Calculated properties

crystal; system; method; remark; result
amorphous HfO₂ with 6.7×10¹⁴ OH/cm²; "HfCl4 adsorbed on a full inhibitor layer of p-toluidine (bound by toluidine + OH* → C7H8N* + H2O; 4.2 per nm²), in-plane cell area 1.19 nm²"; r2SCAN+rVV10; one patch of a glass that a learned potential made; "shortest distance from the molecule's Cl to an inhibitor's H 2.74 Å; height of the precursor's Hf above the undisturbed layer's top heavy atom 2.3 Å; net Bader charge of the adsorbed molecule 0.01 e"
bare Ru(0001); "tetrakis(dimethylamido)hafnium adsorbed on a full inhibitor layer of chlorotrimethylsilane (bound by SiMe3Cl → SiC3H8Cl* + ½ H2; 2.5 per nm²), less one molecule per cell,, 1.57 nm² cell"; r2SCAN+rVV10; "not checked against measurements; the inhibitors move aside, over an unknown barrier"; molecular adsorption energy (negative if bound) -2.63 eV
hydroxylated wurtzite ZnO(0001), with 5.6 bridging OH per nm²; "reaction HfCl4 → HfCl3* + Cl* at a full inhibitor layer of (dimethylamino)trimethylsilane (bound by SiMe3(NMe2) + H* → SiC3H9* + C2H7N; 2.8 per nm²), 1.44 nm² cell"; optB88-vdW//r2SCAN+rVV10; "not checked against measurements; the polar slab has an unscreened field"; "transition-state energy (relative to the separated reactants) 0.75 eV; activation barrier (from the adsorbed state) 1.19 eV"
Cu (111), bare; full inhibitor layer of diethyl disulfide (bound by Et2S2 → 2 C2H5S*), lateral cell area 1.48 nm², 2.7 molecules per square nanometre; RPBE//r2SCAN+rVV10; r2SCAN+rVV10 missed its lab check on layers' densities and losses; mean reaction energy per molecule -0.56 eV
Mo (110), bare; "reaction [C5H4N]* + MoF6 → F* + [C5H4N]MoF5* at a full inhibitor layer of pyridine (bound by pyridine → C5H4N* + ½ H2; 4.6 per nm²), in-plane cell area 1.54 nm²"; optB88-vdW//r2SCAN+rVV10; "not checked against measurements; from a constrained structure, not a true saddle"; transition-state energy (relative to the separated reactants) -0.20 eV
bare β-Mo2N(001); reaction Hf(NMe2)4 → Hf(NMe2)3* + NMe2* (Hf(NMe2)4 = tetrakis(dimethylamido)hafnium), in-plane cell area 1.44 nm²; r2SCAN+rVV10; "not checked against measurements; r2SCAN+rVV10's magnetism here may be an artefact; the slab has a lower form"; reaction energy (from the separated reactants to the adsorbed products) -3.66 eV
(2×1)-reconstructed Si₀.₅Ge₀.₅(100) with each dimer atom capped by one Cl; reaction Cl* + Si3H8 → SiH3* + SiH2(SiH3)Cl, in-plane cell area 1.22 nm², pressure of the gas 10 Pa; transition-state theory on HSE06-D3(BJ)//r2SCAN+rVV10; "r2SCAN+rVV10 missed its lab check on sticking probabilities; a lower path may exist; one random arrangement of the alloy; with estimated vibrations"; log10 of the rate constant of the reaction from the adsorbed state in s⁻¹ (250 °C) -6.8
hydroxylated rutile SnO2(110), with 4.7 terminal OH and 4.7 bridging OH per nm²; MoO2Cl2 adsorbed, 1.29 nm² cell, gas at 10 Pa; transition-state theory on HSE06-D3(BJ)//r2SCAN+rVV10; "not checked against measurements; sensitive to the slab's thickness"; log10 of the equilibrium fractional coverage by the intact molecule, ignoring reactions (250 °C) -3.4